Calculations on Ga3Al5P7As in R3m (+1.5% biaxial strain in the (0001) plane) with DFT-r2SCAN yield a theoretical band gap of 1.82 eV.
Calculations on tetragonal magnesium tin selenide MgSnSe$_{2}$ in P4/mmm, no. 123 (cell parameters taken from MgPbSe$_{2}$) with DFT-HSE06 yield a theoretical band gap of 0.00 eV.
With HSE06+D3(BJ), we obtain for tetragonal XeBr$_{4}$ in I4/m, no. 87 (at p = 4 GPa) a theoretical band gap of 1.27 eV.
Calculations on tetragonal Mg$_{8}$Al intermetallic in I4/mmm, no. 139 with rev-vdW-DF2 yield a theoretical band gap of 0.00 eV.